First-principles data

LAK predicts that PbIrPAs [P3m1] (under biaxial strain of -2% in the (0001) plane) has a near-Fermi-level density of states (DOS, window half-width ≈ 0.2 eV) of 0.420 states/eV per atom and an avg. Fermi velocity v<sub>F</sub> of 6.767 10⁵ m/s.
HSE06 predicts that SnO2 [P63/mmc] has a calculated direct gap E<sub>g</sub>,dir of 3.525 eV. Measurements on SnO2 (P42/mnm) find a band gap of 3.6 eV (n-type).
PBE predicts that ScInN<sub>2</sub> [P-3m1] has an electron effective mass of 0.40 m₀.
PBEsol gives Ti<sub>2</sub>N<sub>2</sub>O [Cmc2<sub>1</sub>] (under uniaxial strain of +1.5% in the [100] direction) a unit-cell parameter a of 10.17 angstrom, a b-axis length of 5.932 angstrom, a cell length c of 5.394 angstrom, a D<sub>calc</sub> of 2.854 g/cc, an average nearest-neighbor distance of 1.846 angstrom and a distance from oxygen to the closest atom in its first coordination shell of 1.817 angstrom.